colquiriite-type AlSrLiF₆ was studied in TASK, where its calculated difference between the minimum direct gap and the fundamental gap with the TASK functional equals 0.04 eV.
K2NiF4-type CdCs₂Cl₄ (I4/mmm, #139) was studied in TASK, where its calculated difference between the minimum direct gap and the fundamental gap with the TASK functional equals 0.40 eV.
Within TASK, magnesium tin chloride (MgSnCl₆) (P312, #149) is found to have a calculated difference between the minimum direct gap and the fundamental gap with the TASK functional of 0.07 eV.
Within TASK, rhombohedral TaBiBa₂O₆ is found to have a calculated difference between the minimum direct gap and the fundamental gap with the TASK functional of 0.03 eV.